Calculated properties

* Hf$_3$ZrO$_8$ in P$\bar{4}$2m, under biaxial strain of -1.5% in the (001) plane: DFT-PBE (remark: doubtful) direction-averaged hole mass m$_h$ (harmonic mean) 1.290 m₀
* CdMnTe$_2$ in Cm: PBE+U direction-averaged hole mass m$_h$ (harmonic mean) 0.280 m₀, largest atomic spin magnetic moment 4.571 μB
* W$_3$MoO$_{12}$ in Cm, +1.2% [100] uniaxial strain: DFT-r2SCAN (remark: doubtful) direction-averaged hole mass m$_h$ (harmonic mean) 1.732 m₀
* ZrSSe in P3m1: DFT (LDA) direction-averaged hole mass m$_h$ (harmonic mean) 0.338 m₀
* YLiOSe in P3m1: DFT (LDA) direction-averaged hole mass m$_h$ (harmonic mean) 0.580 m₀
* WMoO6 in Pm, +1.2% biaxial strain in the (001) plane: rev-vdW-DF2 (remark: doubtful) direction-averaged hole mass m$_h$ (harmonic mean) 1.825 m₀
* Zn$_4$TeSe$_3$ in P$\bar{4}$3m, pressurized to 8 GPa: r²SCAN+D3(BJ) direction-averaged hole mass m$_h$ (harmonic mean) 0.270 m₀
* ScCu2InO4 in C2/m: DFT (LDA) (remark: doubtful) direction-averaged hole mass m$_h$ (harmonic mean) 3.547 m₀
* SnS$_2$, isolated sheet: DFT-PBEsol direction-averaged hole mass m$_h$ (harmonic mean) 0.461 m₀, mean 2D Young's modulus 70.20 N/m
* Bi$_4$SeTe$_5$, isolated sheet, +2% uniaxial strain along the shortest lattice vector, other dimensions fixed: DFT-PBE (remark: doubtful) direction-averaged hole mass m$_h$ (harmonic mean) 0.731 m₀
* cubic BaTiO$_3$ in Pm$\bar{3}$m, +2% [001] uniaxial strain: revPBE (remark: doubtful) direction-averaged hole mass m$_h$ (harmonic mean) 1.142 m₀
* SnPbO3 in Amm2: AM05 direction-averaged hole mass m$_h$ (harmonic mean) 1.686 m₀
* ScBa$_2$NbO$_6$ in P4/mmm, +4.5% biaxial strain parallel to (001), zero out-of-plane strain: DFT-PBEsol (remark: doubtful) direction-averaged hole mass m$_h$ (harmonic mean) 1.614 m₀
* AsPN$_2$Cl$_4$ in Cm, +4.5% [010] uniaxial strain: PBE+D3(BJ) (remark: doubtful) direction-averaged hole mass m$_h$ (harmonic mean) 3.673 m₀
* defect chalcopyrite CdGa$_2$Te$_4$ in I$\bar{4}$: DFT-PBE direction-averaged hole mass m$_h$ (harmonic mean) 0.222 m₀
* BVO$_4$ in I$\bar{4}$, pressurized to 6 GPa: DFT-PBE direction-averaged hole mass m$_h$ (harmonic mean) 2.800 m₀
* Sn$_3$SiO$_8$ in P3m1: DFT-PBE (remark: doubtful) direction-averaged hole mass m$_h$ (harmonic mean) 3.095 m₀
* fluorite-type PbF$_2$: DFT-PBEsol (remark: doubtful) direction-averaged hole mass m$_h$ (harmonic mean) 4.787 m₀
* CdZnIn$_4$O$_8$ in F$\bar{4}$3m: DFT-PBE (remark: doubtful) direction-averaged hole mass m$_h$ (harmonic mean) 3.616 m₀
* SnGeS$_4$ in P2/m, under +4.5% shear between [010] and [001]: DFT (LDA) direction-averaged hole mass m$_h$ (harmonic mean) 0.759 m₀, strain-induced change in total energy 7.204 meV per atom, shearing stress 2.568 GPa
* GeSi$_5$N$_8$ in Pm, under biaxial strain of -4.5% in the (001) plane: GFN1-xTB (tight binding) (remark: doubtful) direction-averaged hole mass m$_h$ (harmonic mean) 2.415 m₀
* Ge$_2$ZrTiO$_6$ in Pmm2: DFT-PBE (remark: doubtful) direction-averaged hole mass m$_h$ (harmonic mean) 0.724 m₀
* Li$_2$TaNbS$_6$ in R3: PW91 direction-averaged hole mass m$_h$ (harmonic mean) 0.753 m₀
* SiO2 in Pna21, +3% biaxial strain in the (001) plane: PBE+D3(BJ) (remark: doubtful) direction-averaged hole mass m$_h$ (harmonic mean) 1.786 m₀
* ScAlO3 in C2/m, +4.5% biaxial strain in the (001) plane: DFT (LDA) direction-averaged hole mass m$_h$ (harmonic mean) 2.180 m₀
* Cd$_3$F$_2$Br$_2$Cl$_2$ in Fmmm, -0.5% [001] uniaxial strain: DFT-PBE (remark: doubtful) direction-averaged hole mass m$_h$ (harmonic mean) 2.977 m₀
* RbAgBr$_2$ in P$\bar{3}$m1: PBE+D3(BJ) direction-averaged hole mass m$_h$ (harmonic mean) 1.151 m₀
* tetragonal SrWO$_4$, +1.2% [001] uniaxial strain: mBJ direction-averaged hole mass m$_h$ (harmonic mean) 3.106 m₀
* CuFeZr$_2$O$_6$ in R3: DFT-PBE (remark: doubtful: the gap is so narrow that the bands may be inverted) direction-averaged hole mass m$_h$ (harmonic mean) 6.316 m₀
* Al3 Bi1 O6 in R3, #146: DFT-PBE direction-averaged hole mass m$_h$ (harmonic mean) 1.896 m₀, G$_H$ 86.56 GPa, E$_{VRH}$ 222.4 GPa, C11 333.2 GPa, C12 138.3 GPa
* ZnSiO$_3$ in Imm2, Imm2 before geometry optimization: PBEsol+U direction-averaged hole mass m$_h$ (harmonic mean) 1.011 m₀
* rhombohedral Al$_4$C$_3$: DFT-PBEsol direction-averaged hole mass m$_h$ (harmonic mean) 0.738 m₀